Simulation summary

According to r²SCAN+rVV10, triclinic AgHg5O6 in #2 has a m_e* (4° from [110]) of 0.89 m₀, a m_e* (14° from [1−10]) of 1.8 m₀ and an electron mass 14° off the ab-plane normal of 3.7 m₀. According to r²SCAN+rVV10, monoclinic C14H17NO2 in #4 has a V_zz at the N nucleus of -8.60 ×10²¹ V/m², a (V_xx − V_yy)/V_zz at the N site of 0.13, an absolute value of the nuclear quadrupole coupling constant of nitrogen of 4.25 MHz and a highest N NQR frequency of 3.32 MHz. At the r²SCAN level, monoclinic K2Ca2WO6 in #12 shows a n(K 3p) per atom summed over filled states of 6.0, a mean energy of the filled potassium 3p states measured from the valence band edge of -12.13 eV, a n(W 5d) per atom summed over filled states of 3.1, a mean energy of the filled tungsten 5d states measured from the valence band edge of -3.65 eV, a n(O 2p) per atom summed over filled states of 5.1 and a mean energy of the filled oxygen 2p states measured from the valence band edge of -1.62 eV. According to r²SCAN, monoclinic Ag2Po in #14 has a ħω_p of 0.89 eV, a v_F,rms of 3.33 ×10⁵ m/s, a ρλ of 238 ×10⁻¹⁶ Ω m², an ω_p,min of 0.79 eV, an ω_p,max of 0.96 eV and a ρλ along the most favorable axis of 217 ×10⁻¹⁶ Ω m². At the r²SCAN level, monoclinic Ba3In3Al in #12 shows an elastic tensor component C44 of 27.2 GPa, an elastic tensor component C55 of 17.1 GPa, an elastic tensor component C66 of 8.3 GPa, an elastic tensor component C15 of -2.3 GPa, an elastic tensor component C25 of 4.6 GPa and an elastic tensor component C35 of -0.5 GPa. According to r²SCAN, rhombohedral Na2PbMgF6 in #146 has a Bader partial charge averaged over Na sites of 0.90 e, a Bader partial charge averaged over Pb sites of 1.59 e, a Bader partial charge averaged over Mg sites of 1.79 e and a Bader partial charge averaged over F sites of -0.86 e. At the r²SCAN level, cubic Fe4SnAs12 in #204 shows a Fe 3d contribution to N(E_F) in states per eV per Fe atom of 0.44, a Sn 5s contribution to N(E_F) in states per eV per Sn atom of 0.073, a Sn 5p contribution to N(E_F) in states per eV per Sn atom of 0.23, an As 4s contribution to N(E_F) in states per eV per As atom of 0.017 and an As 4p contribution to N(E_F) in states per eV per As atom of 0.11. According to r²SCAN, PrPdSb in P63/mmc has a color coordinate L* of 73, an a* coordinate in CIELAB color space of 5, a yellowness (b*) of 8 and a C* of 9. According to r²SCAN, monoclinic Sr2Au2Ga3 in #12 has a R(450 nm) of 46 %, a R(550 nm) of 59 %, a R(633 nm) of 63 % and a R(650 nm) of 62 %. At the r²SCAN level, CaAg4Al6 in P-6m2 shows an unscreened Drude ħω_p of 4.73 eV, a lowest of the three principal unscreened plasma energies of 4.15 eV, a lowest plasmon energy of 12.87 eV, a localised surface plasmon Q factor (−ε_1/ε_2) for 633 nm light of 0.60, a solar-weighted absorptance of an optically thick sample of 29 % and a visible light transmittance of a 10 nm film of 21 %. According to r²SCAN+rVV10, tetragonal LaSb in #123 has a V_zz at the La nucleus of 8.82 ×10²¹ V/m², a (V_xx − V_yy)/V_zz at the La site of 0.00, an absolute value of the nuclear quadrupole coupling constant of lanthanum of 43.9 MHz, a highest La NQR frequency of 9.42 MHz, a V_zz at the Sb nucleus of 26.9 ×10²¹ V/m² and a (V_xx − V_yy)/V_zz at the Sb site of 0.00. According to r²SCAN, Ca6Zn5Sn in Immm has a maximum ρλ over the transport axes of 21.4 ×10⁻¹⁶ Ω m². At the r²SCAN+rVV10 level, C9H21O4P in P63 shows a basal-plane hole effective mass of 30 m₀ and a hole effective mass along c of 1.9 m₀. At the r²SCAN+rVV10 shifted to the HSE06 gap level, double perovskite Cs2NaInCl6 shows a long-wavelength limit of the optical refractive index n_∞ of 1.71, a clamped-ion dielectric permittivity ε(∞) of 2.92, an optical constant n at 589 nm of 1.73, an Abbe's number of 42, an E_onset (direct absorption, α = 1/μm) of 4.90 eV and a calculated absorption onset relative to the band gap of 0.33 eV. At the r²SCAN level, Cs3(NH3)4H3 in I-43d shows a formation energy per atom of -0.35 eV atom⁻¹. According to r²SCAN+rVV10, monoclinic C10H14Cl2F5N3Ti in #15 has a n(C 2p) per atom summed over filled states of 2.6, a mean energy of the filled carbon 2p states measured from the valence band edge of -5.96 eV, a n(Cl 3p) per atom summed over filled states of 5.5, a mean energy of the filled chlorine 3p states measured from the valence band edge of -2.72 eV, a n(F 2p) per atom summed over filled states of 5.1 and a mean energy of the filled fluorine 2p states measured from the valence band edge of -6.95 eV. According to r²SCAN, orthorhombic Y4AuGa3 in #25 has a n(Y 4d) per atom summed over filled states of 1.9, a normalized first moment of the occupied Y 4d projected density of states about E_F of -1.77 eV, a n(Au 5d) per atom summed over filled states of 9.5, a normalized first moment of the occupied Au 5d projected density of states about E_F of -5.07 eV, a n(Ga 4s) per atom summed over filled states of 1.1 and a normalized first moment of the occupied Ga 4s projected density of states about E_F of -6.19 eV. At the r²SCAN level, tetragonal MgFeRh4Ga2 in #123 shows a V_zz at the Rh nucleus of 0.82 ×10²¹ V/m² and a (V_xx − V_yy)/V_zz at the Rh site of 0.00. At the HSE06 level, spodiosite-type Ca2CrO4Cl shows a calculated band gap of 2.29 eV. According to r²SCAN+rVV10 shifted to the HSE06 gap, orthorhombic Cs2OSeCl4 in #63 has a refractive index for 589 nm light polarised parallel to the a-axis of 2.06, a refractive index n_b at 589 nm of 1.73 and a refractive index n in the crystallographic c direction at λ = 589 nm of 2.04. At the r²SCAN level, orthorhombic La3NiPt3 in #44 shows an absorptive part ε_2 of the interband dielectric function averaged from 800 to 2500 nm of 28. According to r²SCAN, wolframite-type ScTaO4 has an elastic tensor component C44 of 76.2 GPa, an elastic tensor component C55 of 103 GPa, an elastic tensor component C66 of 80.2 GPa, an elastic tensor component C15 of 4.2 GPa, an elastic tensor component C25 of -19.8 GPa and an elastic tensor component C35 of 21.2 GPa. According to r²SCAN, monoclinic Ba3In2Si4 in #12 has a cell volume per atom of 28.1 A^3/atom. At the r²SCAN level, monoclinic NaRhF6 in #12 shows a NN Rh–F separation of 1.86 angstrom and a NN Na–F separation of 2.28 angstrom.